Calculations on a C atom (in C10H25HfN2O; bonded to 2 H, N and C; one of 2 alike) of the adsorbed product of the step O-Hf(NEtMe)3* + tBuOH → O-Hf(NEtMe)2(OtBu)* + HNEtMe (earlier: Hf(NEtMe)4 binds at O-H and loses NEtMe as HNEtMe) on (101) face of alpha-cristobalite SiO2 carrying 4.9 hydroxyls per square nanometre as single silanols (adsorption density 0.61 nm⁻²) with PBEsol ΔSCF on r2SCAN+rVV10 geometries (remark: its lab check passed, but had no case like this; the product may have lower forms) yield a C 1s core ionization energy (relative to the vacuum level of the surface with no adsorbate, calibrated using one experimental peak) of 290.56 eV.